DFT results

Task: estimate the DFT (r2SCAN) result for Sr2ScSnO6 (strontium scandium tin oxide) (No. 225).
Answer: absorption of a small sphere in water (400 to 700 nm) 0.53 μm²/μm³ and absorption of a small sphere in water (700 to 1350 nm) 15 μm²/μm³

Task: estimate the DFT (r2SCAN) result for the Nb-Pt-Sn compound Nb12PtSn3 (No. 47).
Answer: absorption of a small sphere in water (400 to 700 nm) 12 μm²/μm³ and absorption of a small sphere in water (700 to 1350 nm) 3.5 μm²/μm³

Task: estimate the DFT (r2SCAN) result for the Y-Rh-Al compound YRhAl11 (No. 12).
Answer: absorption of a small sphere in water (400 to 700 nm) 8.8 μm²/μm³ and absorption of a small sphere in water (700 to 1350 nm) 2.2 μm²/μm³

Q: What does DFT (r2SCAN) give for the Ca-La-Rh-Au compound CaLaRhAu (No. 38)?
A: The absorption of a small sphere in water (400 to 700 nm) is 18 μm²/μm³ and the absorption of a small sphere in water (700 to 1350 nm) is 5.5 μm²/μm³.

Q: What does DFT (r2SCAN) give for the La-Rh-Pt-Sn compound La3Rh2PtSn3 (No. 189)?
A: The absorption of a small sphere in water (400 to 700 nm) is 12 μm²/μm³ and the absorption of a small sphere in water (700 to 1350 nm) is 3.5 μm²/μm³.

Q: What does DFT (r2SCAN) give for the Mg-Al-Sn compound Mg4AlSn (No. 123)?
A: The absorption of a small sphere in water (400 to 700 nm) is 6.9 μm²/μm³ and the absorption of a small sphere in water (700 to 1350 nm) is 8.6 μm²/μm³.

Task: estimate the DFT (r2SCAN) result for Ca2IrAgC (calcium iridium silver carbide) (No. 123).
Answer: absorption of a small sphere in water (400 to 700 nm) 25 μm²/μm³ and absorption of a small sphere in water (700 to 1350 nm) 7.1 μm²/μm³

Q: What does r2SCAN+rVV10 give for Cu6TiNbTe8 (P-4m2)?
A: The absorption of a small sphere in water (400 to 700 nm) is 11 μm²/μm³ and the absorption of a small sphere in water (700 to 1350 nm) is 1.2 μm²/μm³.